Calculated properties

Compound	Space group	Case	Method	Remark	Residual resistivity [μΩ cm]	Residual resistivity per defect concentration [μΩ cm per % of sites]
Al	No. 225	randomly distributed substitutional Ti on Al sites, 5.8 defects per 100 lattice sites, static lattice, directionally averaged	LDA + Kubo-Greenwood on PBEsol geometries	-	32.5	5.6
Mo	No. 229	randomly distributed substitutional Cu on Mo sites, 6.0 defects per 100 lattice sites, static lattice, directionally averaged	r2SCAN + Kubo-Greenwood on PBEsol geometries	-	32.4	5.4
NiAl	No. 221	randomly distributed substitutional Cl on Ni sites, 2.8 defects per 100 lattice sites, i.e. 6% of the Ni sublattice, static lattice, directionally averaged	LDA + Kubo-Greenwood on PBEsol geometries	-	44.9	16
Ta	Im-3m	randomly placed Mo atoms on Ta sites, 3.0 per 100 lattice sites, atoms at rest, averaged over directions	LDA + Kubo-Greenwood on PBEsol geometries	spin-orbit coupling, which is left out, would probably raise it	2.5	0.83